At the HISS level, a V_O–2F complex near the Al2O3/cation-terminated In0.5Ga0.5As(001) interface (0.1 Å into In0.5Ga0.5As from interface 1 (cation-terminated top (001) face of In0.5Ga0.5As, in contact with Al2O3)) (remark: one site in one model; shallow levels aren't counted; a nearby site is lower; a lower state of another sort isn't counted) shows a charge state stable throughout the band gap of In0.5Ga0.5As of 0.00 e.